Computed values

DFT-PBE predicts that Sr₆PdPt (Fm3̄m, no. 225) has a formation energy of -0.28 eV per atom.
DFT-r2SCAN predicts that Mg2Ti2AlB10 (P6/mmm) has a resistivity at 300 K of 6.6 μΩ cm.
DFT-r2SCAN gives Nd4Ti7O20 (P2/c) a formation energy of -3.49 eV per atom.
DD-RSH-CAM with spin-orbit coupling predicts that Cs₃Li₂GeAs₃ (P6̄2m, no. 189) has a theoretical excess of the least direct gap over the band gap by DD-RSH-CAM of 0.05 eV.
DFT-r2SCAN gives NaZnInTe₃ (Cc, no. 9) (temperature: 300) a lattice thermal conductivity in its best direction at 300 K by the Boltzmann equation in r2SCAN of 1.05 W/(m K), a mean lattice thermal conductivity with one isotope of each element at 300 K by the Boltzmann equation in r2SCAN of 0.98 W/(m K), a share of the heat-carrying phonons' scattering that is by four-phonon collisions at 300 K by the Boltzmann equation in r2SCAN of 26 % and a free path beyond which half of the heat is carried at 300 K by the Boltzmann equation in r2SCAN of 23.1 nm.
DFT-r2SCAN predicts that KAg₂As (P4/nmm, no. 129) has a density of 5.03 g/cm³ and an energy above competing phases of -6 meV/atom.
DFT-r2SCAN gives SnTeF₆ (Fdd2, no. 43) a theoretical least direct gap of 4.19 eV.
DFT-PBE predicts that CaRh₂Sn (Fm3̄m, no. 225) has a density of 8.45 g/cm³, an energy above competing phases of -22 meV/atom, a cohesive energy of 4.66 eV/atom and a states at Fermi level of 0.38 per eV per atom.
r²SCAN+rVV10 gives WTe₂I (Pmmn, no. 59) a formation energy of -0.07 eV per atom.
DFT-r2SCAN gives BiCuSn₄Te₆ (P6₃, no. 173) a net magnetic moment of 0.00 μB per atom.
r²SCAN+rVV10 predicts that KBaP (P6₃/mmc, no. 194) has a formation energy of -0.91 eV per atom.
r²SCAN+rVV10 predicts that Li₅NCl₂ (R3̄m, no. 166) has a formation energy of -1.31 eV per atom.
DFT-r2SCAN gives ScCuBe₂ (Cmcm, no. 63) a net magnetic moment of 0.00 μB per atom.
DFT-r2SCAN predicts that CsB2C4 (P-6m2) has a volume of 18.6 Å³ per atom.
a calculation of effective masses (r²SCAN on HSE06's structure, without spin-orbit coupling) predicts that Sr₂ZnTeO₆ (C2/m, no. 12) has a hole mass in the lightest direction of 1.26 mₑ, a hole mass in the heaviest direction of 3.29 mₑ, a holes' distance to the next band at their edge of 0.33 eV, an electrons' least distance to the next band, among the states near their edge of 3.88 eV and a holes' least distance to the next band, among the states near their edge of 0.03 eV.
HSE06, of the electrons alone, at long wavelengths gives Fr₂NaYF₆ (Fm3̄m, no. 225) a birefringence of 0.000 and a refractive index of 1.500.
DFT-r2SCAN predicts that λ-NdBO₃ (remark: 4f moments left out) has a net magnetic moment of 0.00 μB per atom.
r²SCAN+rVV10 gives BaCu₂Ga (P6₃/mmc, no. 194) a least plasma energy over polarisations of 2.15 eV, a share of sunlight that a flat surface absorbs of 39 %, a plasmonic quality −ε1/ε2 at 633 nm of 0.40, a reflectance at 633 nm of 59 %, a transmittance of daylight through a film 10 nm thick of 42 % and a contrast of the reflectance between polarisations at 633 nm of 16 points.
DFT-r2SCAN predicts that KC₄N₃ (Pmmn, no. 59) has a density of 1.47 g/cm³, an energy above competing phases of 315 meV/atom and a cohesive energy of 5.59 eV/atom.
r²SCAN+rVV10 gives Ta₁₀Rh₅H₄ (P4₂/mnm, no. 136) a volume of 13.5 Å³ per atom.
r²SCAN+rVV10 predicts that Li₃AlF₆ (R3̄c, no. 167) has a density of 2.32 g/cm³, an energy above competing phases of 52 meV/atom and a cohesive energy of 4.85 eV/atom.
r²SCAN with independent particles and G0W0's gap, at long wavelengths predicts that InTiO₃ (P3̄1m, no. 162) has a long-wave birefringence by independent particles of 0.027 and a long-wave refractive index by independent particles of 2.05.
Boltzmann equation in PET-MAD, on a structure that the potential relaxed and DFT didn't gives Y₂Ge₂O₇ (Fd3̄m, no. 227) (temperature: 300, grain: 20) a mean lattice thermal conductivity at 300 K by the Boltzmann equation in a learned potential of 7.88 W/(m K), a lattice thermal conductivity in its best direction at 300 K by the Boltzmann equation in a learned potential of 7.88 W/(m K), a lattice thermal conductivity in its worst direction at 300 K by the Boltzmann equation in a learned potential of 7.88 W/(m K), a ratio of the best direction's lattice thermal conductivity to the worst's at 300 K by the Boltzmann equation in a learned potential of 1.00, a mean lattice thermal conductivity with one isotope of each element at 300 K by the Boltzmann equation in a learned potential of 7.92 W/(m K) and a mean width of the phonons, as a share of their frequency, at 300 K by the Boltzmann equation in a learned potential of 2.0 %.
DFT-r2SCAN gives LiCdP (P63mc) a formation energy of -0.51 eV per atom.